With r2SCAN meta-GGA, we obtain for CuBe (Pm-3m) (in tension along [111], other stresses relaxed) a true stress in tension at 1% strain of 3.14 GPa, a true stress in tension at 2.5% strain of 7.33 GPa, a true stress in tension at 5% strain of 13.1 GPa, a true stress in tension at 7.5% strain of 17.5 GPa and a true stress in tension at 10% strain of 21.1 GPa.
With DFT (PBEsol), we obtain for RuAl (Pm-3m) (in tension along [210], other stresses relaxed) (remark: past the first instability in r2SCAN) a true stress in tension at 17.5% strain of 28.4 GPa and a true stress in tension at 18.1% strain of 28.4 GPa.
Calculations on an ordered substitutional alloy with Y occupying 1/16 of the Ru sites in Ru (P63/mmc, no. 194) (neutral Ru15Y supercell, space group P-6m2, uniaxial tension along [0001], all other stress components relaxed) with RPBE yield a true stress in tension at 15% strain of 25.6 GPa, a true stress in tension at 17.5% strain of 25.5 GPa and a true stress in tension at 20% strain of 24.8 GPa.
With RPBE, we obtain for SiC (P63mc, no. 186) (6H, tensile loading ∥ [2-1-10], uniaxial stress state) a true stress in tension at 15% strain of 43.9 GPa, a true stress in tension at 17.5% strain of 47.2 GPa, a true stress in tension at 20% strain of 49.7 GPa, a true stress in tension at 22.5% strain of 51.3 GPa, a true stress in tension at 25% strain of 52.2 GPa and a true stress in tension at 27.5% strain of 52.6 GPa.
With r2SCAN meta-GGA, we obtain for SiO2 (P41212, no. 92) (α-cristobalite type, uniaxial-stress tension in the [100] direction, remaining stresses relaxed) a true stress in tension at 38.8% strain of 45.0 GPa, a true stress in tension at 39.4% strain of 42.4 GPa, a true stress in tension at 40% strain of 39.7 GPa, a true stress in tension at 40.6% strain of 37.2 GPa, a true stress in tension at 41.2% strain of 34.4 GPa and a true stress in tension at 42.5% strain of 29.1 GPa.
Calculations on ZrN (Fm-3m) (under a constant hydrostatic tension of 2 GPa, in tension along [100], other stresses relaxed, stress and strain counted from the hydrostatic state) with RPBE yield a true stress in tension at 1% strain of 4.01 GPa, a true stress in tension at 2.5% strain of 9.29 GPa, a true stress in tension at 5% strain of 16.3 GPa and a true stress in tension at 7.5% strain of 21.1 GPa.
Calculations on AlSb (F-43m, no. 216) ([110] tensile deformation with full transverse and shear relaxation) with RPBE yield a true stress in tension at 1% strain of 0.71 GPa, a true stress in tension at 2.5% strain of 1.77 GPa, a true stress in tension at 5% strain of 3.35 GPa, a true stress in tension at 7.5% strain of 4.74 GPa, a true stress in tension at 10% strain of 5.93 GPa and a true stress in tension at 12.5% strain of 6.95 GPa.
Calculations on an ordered substitutional alloy with Si occupying 1/32 of the Ge sites in Ge (Fd-3m, no. 227) (neutral Ge31Si supercell, space group I-43m, uniaxial tension along [111], all other stress components relaxed) with r2SCAN meta-GGA yield a true stress in tension at 1% strain of 1.49 GPa, a true stress in tension at 2.5% strain of 3.75 GPa, a true stress in tension at 5% strain of 6.97 GPa, a true stress in tension at 7.5% strain of 9.51 GPa, a true stress in tension at 10% strain of 11.8 GPa and a true stress in tension at 12.5% strain of 13.5 GPa.
With DFT (PBEsol), we obtain for PtAl2 (Fm-3m, no. 225) (fluorite lattice, pulled along [221], free to deform laterally and in shear) a true stress in tension at 1% strain of 1.26 GPa, a true stress in tension at 2.5% strain of 3.07 GPa, a true stress in tension at 5% strain of 6.20 GPa, a true stress in tension at 7.5% strain of 8.96 GPa and a true stress in tension at 10% strain of 10.8 GPa.
Calculations on an ordered substitutional alloy with Mg occupying 1/16 of the W sites in W (Im-3m, no. 229) (W15Mg (Pm-3m), neutral cell, [100] uniaxial tension with lateral and shear stresses relaxed) with RPBE yield a true stress in tension at 1% strain of 3.25 GPa, a true stress in tension at 2.5% strain of 7.76 GPa, a true stress in tension at 5% strain of 14.2 GPa, a true stress in tension at 7.5% strain of 19.0 GPa, a true stress in tension at 10% strain of 21.8 GPa and a true stress in tension at 12.5% strain of 23.2 GPa.
With DFT (PBEsol), we obtain for an ordered substitutional alloy with Ga occupying 1/16 of the Mo sites in Mo (Im-3m, no. 229) (Mo15Ga (Pm-3m), neutral cell, [100] uniaxial tension with lateral and shear stresses relaxed) a true stress in tension at 13.8% strain of 24.4 GPa and a true stress in tension at 15% strain of 23.7 GPa.
Calculations on Co (P63/mmc) (in uniaxial strain normal to (11-20), lateral lattice held) with RPBE (remark: past the first instability in PBEsol) yield a true stress in tension at 29.2% strain of 25.0 GPa, a true stress in tension at 30% strain of 25.3 GPa, a true stress in tension at 31.5% strain of 25.8 GPa, a true stress in tension at 33% strain of 26.2 GPa, a true stress in tension at 36% strain of 26.8 GPa and a true stress in tension at 39% strain of 27.2 GPa.
Calculations on CoSi (P213, no. 198) (B20 structure, relaxed tension in the [111] direction) with RPBE yield a true stress in tension at 30% strain of 26.9 GPa.
With RPBE, we obtain for Be (P63/mmc) (in tension along [10-10], other stresses relaxed) a true stress in tension at 1% strain of 2.87 GPa, a true stress in tension at 2.5% strain of 6.96 GPa, a true stress in tension at 5% strain of 13.1 GPa, a true stress in tension at 7.5% strain of 18.4 GPa, a true stress in tension at 10% strain of 22.8 GPa and a true stress in tension at 12.5% strain of 26.0 GPa.
With RPBE, we obtain for an ordered substitutional alloy with Bi occupying 1/8 of the P sites in InP (F-43m, no. 216) (neutral In8P7Bi supercell, space group F-43m, uniaxial tension along [111], all other stress components relaxed) a true stress in tension at 13.3% strain of 7.64 GPa and a true stress in tension at 15% strain of 7.44 GPa.
With DFT (PBEsol), we obtain for InAs (F-43m) (in uniaxial strain normal to (100), lateral lattice held) a true stress in tension at 36% strain of 14.3 GPa, a true stress in tension at 39% strain of 14.3 GPa, a true stress in tension at 42% strain of 14.2 GPa and a true stress in tension at 45% strain of 14.0 GPa.
Calculations on NiGe (Pnma, no. 62) (MnP prototype, b < a < c setting, [100] tensile loading, other stresses relaxed to zero) with r2SCAN meta-GGA yield a true stress in tension at 15% strain of 11.1 GPa, a true stress in tension at 17.5% strain of 12.6 GPa, a true stress in tension at 20% strain of 13.8 GPa, a true stress in tension at 22.5% strain of 14.5 GPa, a true stress in tension at 24% strain of 14.6 GPa and a true stress in tension at 25% strain of 14.6 GPa.
Calculations on CdTe (F-43m) (in uniaxial strain normal to (100), lateral lattice held) with RPBE yield a true stress in tension at 18% strain of 5.73 GPa, a true stress in tension at 21% strain of 6.37 GPa and a true stress in tension at 24% strain of 6.93 GPa.
With r2SCAN meta-GGA, we obtain for NaCl (Fm-3m, no. 225) ([111] tensile deformation with full transverse and shear relaxation) a true stress in tension at 1% strain of 0.35 GPa, a true stress in tension at 2.5% strain of 0.89 GPa, a true stress in tension at 5% strain of 1.85 GPa, a true stress in tension at 7.5% strain of 2.78 GPa, a true stress in tension at 10% strain of 3.77 GPa and a true stress in tension at 12.5% strain of 4.72 GPa.